Calculated properties

We ran r2SCAN+rVV10 on a lone Ru atom adsorbed on Ir(111) with both in-plane lattice constants expanded by 3% (remark: functionals disagree on its spin) and found that its nearest-neighbour distance to Ir at the saddle point for the most facile hop is 2.38 Å, its adatom height at the transition state of the easiest hop, relative to the clean surface's outermost atom is 1.80 Å, its Bader charge at the saddle point of the lowest-barrier hop is 0.33 e and its magnitude of the adatom's Hirshfeld spin moment at the transition state of the lowest-barrier hop is 2.34 μB.